DFT results

formula, space group, system, functional, result
B8 MgTe, -, n-type conduction, HSE06 with spin–orbit coupling, Seebeck coefficient at 300 K (doping 1e+18 per cm³) -390 μV/K; Seebeck coefficient at 300 K (doping 1e+19 per cm³) -201 μV/K; Seebeck coefficient at 300 K (doping 1e+20 per cm³) -62 μV/K
Sr2MnTiO6, Fm-3m, for T = 300 K, r²SCAN+U, cubic forces at classical thermal displacements percent of harmonic 14; four phonon percent of heat carrying phonons scattering 13; tunnelling percent of conductivity 7